Ba4V2O8Te (space group Cc, No. 9) was studied in DFT (r2SCAN), where its energy of formation equals -3.0 eV/atom.
Within r²SCAN+rVV10, Ti2Te3 (space group R-3, No. 148) is found to have an energy of formation of -0.9 eV/atom.
Within r²SCAN+rVV10, GdCd7Zn8AsTe7Se8 (space group Cm, No. 8) is found to have an energy of formation of -0.7 eV/atom.
Within r²SCAN+rVV10, MgZn3Se4 (space group P-43m) is found to have an energy of formation of -1.0 eV/atom.